[mBJ] AgAlTe2 in I-42d: theoretical lowest direct bandgap = 2.020 eV [observed: band gap 2.27 eV]
[MACE-MPA-0 (machine-learned potential)] hexagonal Mo4GeC2As in P-6m2, no. 187: elastic stiffness coefficient c44 = 107.8 GPa, Poisson's ratio from the Hill-averaged bulk and shear moduli = 0.320, polycrystalline longitudinal sound velocity = 6.352 km s⁻¹, transverse sound velocity v_t of the polycrystalline aggregate = 3.267 km s⁻¹, Debye temperature Θ_D from the average sound velocity = 465.8 K